Calculated properties

Task: estimate the r2SCAN + a Boltzmann size-effect model result for monoclinic CoGe ((001) top surface, current along [010], single crystal with fully diffuse surfaces) (remark: not checked against measurements; its bulk resistivity comes from a calculation that missed its lab check).
Answer: thin-film resistivity at 295 K (5 nm thick) 8.49 μΩ cm, thin-film resistivity at 295 K (10 nm thick) 7.29 μΩ cm and thin-film resistivity at 295 K (20 nm thick) 6.70 μΩ cm

Task: estimate the r2SCAN + a Boltzmann size-effect model result for CoPtO2 (space group R-3m) ((11-20) top surface, current in that plane and perpendicular to [1-100], single crystal with fully diffuse surfaces) (remark: not checked against measurements; its bulk resistivity comes from a calculation that missed its lab check).
Answer: thin-film resistivity at 295 K (5 nm thick) 78200 μΩ cm, thin-film resistivity at 295 K (10 nm thick) 41900 μΩ cm and thin-film resistivity at 295 K (20 nm thick) 23300 μΩ cm

Task: estimate the PBEsol + a Boltzmann size-effect model result for TaIr (space group Pmma) ((010) top surface, current along [001], single crystal with fully diffuse surfaces) (remark: not checked against measurements; its bulk resistivity comes from a calculation that missed its lab check; the lattice has imaginary phonons at 295 K in one or more functionals).
Answer: thin-film resistivity at 295 K (5 nm thick) 32.4 μΩ cm, thin-film resistivity at 295 K (10 nm thick) 29.2 μΩ cm and thin-film resistivity at 295 K (20 nm thick) 27.6 μΩ cm

Task: estimate the r2SCAN + a Boltzmann size-effect model result for LuAlSi (space group Cmcm) ((011) top surface, current in that plane and perpendicular to [100], single crystal with fully diffuse surfaces) (remark: not checked against measurements; its bulk resistivity comes from a calculation that missed its lab check).
Answer: thin-film resistivity at 295 K (5 nm thick) 50.5 μΩ cm, thin-film resistivity at 295 K (10 nm thick) 37.6 μΩ cm and thin-film resistivity at 295 K (20 nm thick) 30.4 μΩ cm

Task: estimate the r2SCAN + a Boltzmann size-effect model result for Pd2In (space group Pnma) ((111) top surface, current in that plane and perpendicular to [1-10], single crystal with fully diffuse surfaces) (remark: not checked against measurements; its bulk resistivity comes from a calculation that missed its lab check).
Answer: thin-film resistivity at 295 K (5 nm thick) 19.3 μΩ cm, thin-film resistivity at 295 K (10 nm thick) 14.0 μΩ cm and thin-film resistivity at 295 K (20 nm thick) 11.1 μΩ cm